DFT results

Crystal; Symmetry; System; Functional; Remark; Result
the reaction CH3CH2I* → CH3CHI* + H* on Ru(0001) precovered with 1.3 hfac per nm²; -; 1.59 nm² cell, hfac: hexafluoroacetylacetonate; harmonic transition-state theory on RPBE//rev-vdW-DF2; "only an estimate, as no saddle converged; further bonds break past the saddle"; "base-10 logarithm of the forward reaction rate constant in s⁻¹ at 200 °C 3.2; base-10 logarithm of the forward reaction rate constant in s⁻¹ at 300 °C 4.8; base-10 logarithm of the forward reaction rate constant in s⁻¹ at 400 °C 6.0; 300 °C reverse rate constant per site at unit coverages, log10(k/s⁻¹) 6.8"
amorphous Ga-Zn oxide (Ga:Zn = 2:1); -; metal with a share of the trapped electrons at an O vacancy (charge 0); DFT-r2SCAN; "such values missed their lab check; a learned potential made the glass; some sites include a lasting rearrangement of the glass"; "average absolute value of e²qQ/h (C_Q) for ⁶⁷Zn at 9 such sites occupied by zinc 25.2 MHz; smallest absolute ⁶⁷Zn NQCC (C_Q) of 9 sites with Zn in that position 7.1 MHz; largest absolute ⁶⁷Zn quadrupole coupling constant C_Q among 9 sites occupied by Zn 50.7 MHz; site-to-site variation in the absolute ⁶⁷Zn quadrupole coupling constant C_Q (1σ, 9 zinc sites) 13.4 MHz; gallium-71 quadrupolar coupling magnitude C_Q averaged across 52 sites where the atom is gallium 21.5 MHz; absolute ⁷¹Ga C_Q (lowest of 52 sites where that metal is Ga) 10.3 MHz"
monoclinic zirconium(IV) oxide; P2₁/c; niobium–lanthanum complex (Nb_{Zr}–La_{Zr}), charge -1, spin 1/2, about C1 symmetry, nucleus: Nb with 7 O at 1.98 to 2.29 Å, part of the defect and with the most spin; DD-PBE0 on HSE06 geometries; "transition-metal guests' couplings missed their lab check; the orbital term is left out, and may be large"; dipolar ⁹³Nb hyperfine coupling T (A∥ = A_iso + 2T) -96.7 MHz
amorphous In-Zn-O with In:Zn = 1:5; -; "O atom (neighbours Zn at 1.96 Å (which has 4 O), Zn at 1.98 Å (4 O), Zn at 2.13 Å (4 O), In at 2.17 Å (5 O); 2.84 Å from the defect) at an O vacancy (charge 0; the missing O was bonded to 4 Zn; nearest metals Zn at 1.7 Å, Zn at 1.9 Å, Zn at 2.1 Å, Zn at 2.8 Å and Zn at 2.9 Å)"; r2SCAN with a full core hole; "such values missed their lab check; a learned potential made the glass; it may ionize in a larger cell"; "O K-edge absorption onset shift relative to the same atom without the defect 0.23 eV; O K-edge absorption centroid shift relative to the same atom without the defect 0.01 eV"
InAl₃As₄ (indium aluminum arsenide); P4̄3m; indium-site iron, an ordered alloy; DD-RSH-CAM; this method missed its lab check on levels; "0–0 transition energy for electron capture starting from charge state 0 1.54 eV; relaxation energy for electron capture in charge state 0 0.14 eV; average vibrational quantum for electron capture by a centre of charge 0 39 meV; Huang–Rhys factor S (lower bound, electron capture, q = 0) 3.5; classical energy barrier to non-radiative electron capture by the defect in charge state 0 3.60 eV; PL peak position for radiative electron capture by the 0 charge state 1.41 eV"
F on O's site in amorphous In-Ga-Zn oxide (In:Ga:Zn = 2:1:2); -; -; DFT-r2SCAN; "a learned potential made the glass; not checked against measurements; some of the neutral vacancies are shallow in r2SCAN, and may ionise in a larger cell"; standard deviation over sites of the Fermi level, counted upwards from the conduction band minimum, at which the ion takes two electrons and parts into a neutral O vacancy and a distant ion (charge +1) 0.19 eV
β-Si3N4(10-10) with 4.5 NH2 and 4.5 NH per nm²; -; "C atom (bonded to 3 H and In; C-In 2.19 Å) of intact adsorbed InMe3, coverage 0.76 per nm²"; HSE06 ΔSCF on r2SCAN+rVV10 geometries; its lab check passed, but had no case like this; C 1s core ionization energy (relative to the vacuum level of the surface with no adsorbate, calibrated using one experimental peak) 287.54 eV
titanium disilicide; Cmcm; unsupported (110) film with a thickness of 1.82 nm, made, 32 atomic layers, both faces Si-terminated and cut 0.40 Å above the next Si layer, 300 K, current along [1-10]; PBEsol on rescaled r2SCAN geometries; not checked against measurements; "Sharvin conductance per width GSh/W at a Fermi-level offset of -0.2 eV 3.47 G₀/nm; Sharvin conductance per width GSh/W at a Fermi-level offset of -0.1 eV 3.58 G₀/nm; Sharvin conductance per width GSh/W at a Fermi-level offset of +0.1 eV 5.72 G₀/nm; Sharvin conductance per width GSh/W at a Fermi-level offset of +0.2 eV 6.09 G₀/nm"
Ti₂AlN (titanium aluminum nitride); P6₃/mmc; carbon trapped by the nitrogen vacancy, C next to 6 Ti, including the vacancy's formation, C taken from CH4 with release of H2, removed N referred to the pure element; r2SCAN+rVV10 on rescaled r2SCAN geometries; not checked against measurements; "solution energy without ZPE correction 3.10 eV; energy of dissolution (r2SCAN ZPVE included) 2.55 eV"
a Si dangling bond (backed by two C and one O) near the interface of SiO2 on 3C-SiC(001); -; 0.8 Å into the 3C-SiC from interface 2; HISS; "one site in one model; one charge is only metastable; the same calculation in HSE06 failed its lab check"; transition level above valence band of 3C-SiC (0/-1) 3.44 eV
the reaction Ti(CH3)Cl3* + AlI2* → Ti(CH3)Cl2* + AlClI2* on Al-terminated Al3Ti(110); -; -; optB88-vdW//rev-vdW-DF2; the same calculation in rev-vdW-DF2 missed its lab check; reaction barrier referenced to the separately adsorbed reactants 0.43 eV
reactant complex of the gas-phase oxidative addition NbHCp2 + SiH2Cl2 → NbH2(SiHCl2)Cp2; -; triplet; ωB97X-D3(BJ); -; "length of the Si–H bond that is cleaved in the reaction 1.47 Å; Si-H Mayer bond order (bond broken by the reaction) 0.91; Nb–Si separation for the bond created by the reaction 3.80 Å; Nb-Si Mayer bond order (bond formed by the reaction) 0.09; Nb–H separation for the bond created by the reaction 3.08 Å; Nb-H Mayer bond order (bond formed by the reaction) 0.03"